Ga2O3 (amorphous), Ga atom (neighbours O at 1.86, 1.88 and 1.89 Å; nearest metal Ga at 2.92 Å; 1.85 Å from the defect) with the most spin in its sphere at an O vacancy (charge +1; the missing O was bonded to 3 Ga; nearest metals Ga at 1.8 Å, Ga at 1.8 Å, Ga at 1.9 Å, Ga at 3.4 Å and Ga at 3.5 Å) by LAK on r²SCAN geometries (remark: not checked against measurements; a learned potential made the glass; the isotropic part lacks core polarization; this form is never the stable one in HSE06) → isotropic ⁶⁹Ga hyperfine coupling 2598 MHz, principal ⁶⁹Ga hyperfine value (smallest in size) 2519 MHz, principal ⁶⁹Ga hyperfine value (middle in size) 2519 MHz, principal ⁶⁹Ga hyperfine value (largest in size) 2756 MHz
amorphous Ga-Zn oxide (Ga:Zn = 5:1), Ga atom (neighbours O at 1.81, 1.81 and 1.86 Å; nearest metal Ga at 2.72 Å; 1.59 Å from the defect) at an O vacancy (charge +1; the missing O was bonded to 3 Ga; nearest metals Ga at 1.6 Å, Ga at 1.7 Å, Ga at 2.6 Å, Ga at 3.3 Å and Ga at 3.4 Å) by HSE06 on r²SCAN geometries (remark: not checked against measurements; a learned potential made the glass; the structure isn't a minimum in HSE06; this method's Ga and In couplings were 30 to 70% too small in two measured radicals; the isotropic part lacks core polarization; this form is never the stable one in HSE06) → isotropic ⁶⁹Ga hyperfine coupling 752 MHz, principal ⁶⁹Ga hyperfine value (smallest in size) 687 MHz, principal ⁶⁹Ga hyperfine value (middle in size) 690 MHz, principal ⁶⁹Ga hyperfine value (largest in size) 877 MHz
amorphous InGaZnO4 of low density (4.75 g/cm³), Ga atom (neighbours O at 1.79, 1.80 and 1.84 Å; nearest metal Zn at 2.85 Å; 1.9 Å from the defect) at an O vacancy (charge +1; the missing O was bonded to 2 In and 1 Ga; nearest metals In at 1.6 Å, Ga at 1.9 Å, Zn at 2.5 Å, In at 2.8 Å and Ga at 3.0 Å) by LAK on r²SCAN geometries (remark: not checked against measurements; a learned potential made the glass; the isotropic part lacks core polarization; this form is never the stable one in HSE06) → isotropic ⁶⁹Ga hyperfine coupling 374 MHz, principal ⁶⁹Ga hyperfine value (smallest in size) 327 MHz, principal ⁶⁹Ga hyperfine value (middle in size) 329 MHz, principal ⁶⁹Ga hyperfine value (largest in size) 468 MHz